Calculations on the reaction B-O + H2S → B-SH + H-O of one molecule with one B-O bond in Si<sub>28</sub>B<sub>6</sub>P<sub>4</sub>O<sub>75</sub> model of BPSG with three B and two P for every 14 Si (product of attack on B bonded to 3 O at one representative 1.36 Å bond, leaving O bonded to 1 B and 1 Si, 137° bond angle at that O) with r²SCAN+rVV10 (remark: the glass is a bond-switching model; the attacked bond doesn't fully break) yield a Bader charge of the attacked B of 2.28 e, a Bader charge of the leaving O of -1.52 e, a Bader charge of the molecule's S of -0.54 e and a Bader charge of the transferred H of 0.68 e.
Calculations on the reaction B-N + HBr → B-Br + H-N of one molecule with one B-N bond in amorphous SiBCN with 8% H (modelled as Si28B24N54C8H10) (at one 1.44 Å bond picked as typical, with the attacked B bonded to 2 N and 1 C, and the leaving N to 1 H and 2 B at angles of 104° and 114° to the bond, in the product) with r²SCAN+rVV10 (remark: the glass is a bond-switching model; the molecule splits at another bond first) yield a Bader charge of the attacked B of 1.98 e, a Bader charge of the leaving N of -1.59 e, a Bader charge of the molecule's Br of -0.64 e and a Bader charge of the transferred H of 0.42 e.
With r²SCAN+rVV10, we obtain for the reaction B-O + H2 → B-H + H-O of one molecule with one B-O bond in BSG dielectric containing four boron atoms per 15 silicon atoms (represented by Si<sub>30</sub>B<sub>8</sub>O<sub>72</sub>) (product of attack on B bonded to 3 O at one representative 1.36 Å bond, leaving O bonded to 1 B and 1 Si, 149° bond angle at that O) (remark: the glass is a bond-switching model) a Bader charge of the attacked B of 2.25 e, a Bader charge of the leaving O of -1.46 e, a Bader charge of the molecule's attacking H of -0.65 e and a Bader charge of the transferred H of 0.66 e.